With BEEF-vdW, we obtain for a neutral Ni vacancy (4-fold site) in Ca2PdNi3As4 in P-4m2 (30-atom cell, from the pure elements) (remark: doubtful: it includes the strain energy of another functional's geometry) a defect formation energy of 0.57 eV.
With r²SCAN, we obtain for a neutral Br vacancy (site 1 of 2) in KNaSr2Br6 in R3 (30-atom cell, from the pure elements) a defect formation energy of 4.53 eV.
Calculations on bismuth incorporated on the platinum sublattice in L12 Pt$_{3}$Cr (1 in every 24 substituted) with r²SCAN (remark: doubtful) yield a substitution energy of 1.02 eV.
With r²SCAN, we obtain for the (100) surface of Ag2In3 in P4/mbm (11.2 Å film) a surface energy of 0.50 J/m².
With HSE06, we obtain for germanium incorporated on the arsenic sublattice (site 1 of 3) in Ga$_{7}$BAs$_{4}$Sb$_{4}$ in Amm2 (x_Ge = 12.5%) a calculated widest gap near the Fermi level of 0.572 eV and a calculated gap between filled and empty levels of 0.000 eV.
Calculations on Mo$_{6}$Ta$_{2}$Ti in P$\bar{3}$1m with PBEsol yield a density of states within about 0.4 eV of the Fermi level of 0.674 states/eV per atom.
With r²SCAN, we obtain for Al substituting for Ga in TiMoGa in I4mm (1 in 9) a lattice constant a of 3.298 Å, a lattice constant c of 8.564 Å, a mean distance from the doped site to its 10 nearest neighbours of 2.777 Å and a change in volume per atom of 0.194 %.
Calculations on cobalt incorporated on the rhodium sublattice in In$_{2}$RhLa in Cmcm (1 in every 8 substituted) with HSE06 yield a density of states within about 0.4 eV of the Fermi level of 0.360 states/eV per atom.
With r²SCAN-L, we obtain for SrAg2GaGe in I4mm (remark: doubtful: it includes the strain energy of another functional's geometry) an energy of formation of -0.32 eV per atom.
With r²SCAN+rVV10, we obtain for the (11-20) surface of Sc3C in R-3m (9.8 Å film) a work function of 3.12 eV.
With HSE06, we obtain for VTi$_{7}$CN$_{7}$ in R3m an energy of formation of -1.65 eV per atom.
Calculations on Ni$_{9}$Ge$_{2}$As in P4/mmm with r²SCAN (remark: doubtful: the average over energy may be far from the value at the Fermi level itself, and can even change the other way) yield a density of states within about 0.4 eV of the Fermi level of 0.643 states/eV per atom.